Calculated properties

With HSE06 hybrid DFT, we obtain for Tl3TaSe4 [I-43m] a computed min. direct gap of 2.78 eV.
Experimentally, Li2SiF6 (hexagonal, P321) has a density of 2.8 g/cm³. With PBE0, we obtain for Li2SiF6 (lithium silicofluoride) [Fm-3m, #225] a computed min. direct gap of 10.14 eV and a density of 2.65 g/cc.
With HSE06 hybrid DFT, we obtain for KCuSe4 [P212121, #19] a computed min. direct gap of 1.69 eV and a computed electronic band gap E_g with SOC included of 1.68 eV.
Calculations on Mg2AsN3 [Cmc21, #36] with r2SCAN meta-GGA yield a computed min. direct gap of 3.43 eV.
Experiment gives CdGa2Se4 (I-4) a smallest direct gap of 2.41 eV (optical absorption) and a band gap of 2.43 eV (defect chalcopyrite, 298 K). Calculations on defect chalcopyrite cadmium selenogallate with HSE06 hybrid DFT yield a computed min. direct gap of 2.42 eV and a computed electronic band gap E_g with SOC included of 2.27 eV.
With HSE06 hybrid DFT, we obtain for Tl2HgSnTe4 [I-42m, #121] a computed min. direct gap of 0.82 eV and a computed electronic band gap E_g with SOC included of 0.40 eV.
With HSE06 hybrid DFT, we obtain for Zn4SeS3 [R3m, #160] a computed min. direct gap of 2.72 eV and a computed electronic band gap E_g with SOC included of 2.60 eV.
With HSE06 hybrid DFT, we obtain for SrCaSi [Pnma, #62] a computed min. direct gap of 0.86 eV and a computed electronic band gap E_g with SOC included of 0.85 eV.
With HSE06 hybrid DFT, we obtain for CsDyW2O8 [Pccm] (remark: 4f levels left out) a computed min. direct gap of 5.74 eV and a computed electronic band gap E_g with SOC included of 5.69 eV.
With HSE06 hybrid DFT, we obtain for Ba2SnTe3 [P-3m1, #164] a computed min. direct gap of 1.95 eV.
With r2SCAN+U, we obtain for Rb2Fe2TiMo6O24 [P-1, #2] a computed min. direct gap of 2.94 eV.
With HSE06 hybrid DFT, we obtain for Al2SeO6 [P42/mnm] a computed min. direct gap of 3.77 eV, a density of 4.80 g/cc and a signed distance to the hull of all other phases (positive above) of 58 meV per atom.
With HSE06 hybrid DFT, we obtain for SrGe2O5 [Cmce] a computed min. direct gap of 4.16 eV, a density of 5.66 g/cc and a signed distance to the hull of all other phases (positive above) of 45 meV per atom.
With HSE06 hybrid DFT, we obtain for Gd4Al4O11 [Pm] a computed min. direct gap of 2.51 eV and a computed electronic band gap E_g with SOC included of 2.23 eV.
Calculations on BaCdSe2 [Pnma, #62] with HSE06 hybrid DFT yield a computed min. direct gap of 2.08 eV.
With HSE06 hybrid DFT, we obtain for LiCuIn2S4 [I-4, #82] a computed min. direct gap of 2.00 eV and a computed electronic band gap E_g with SOC included of 1.99 eV.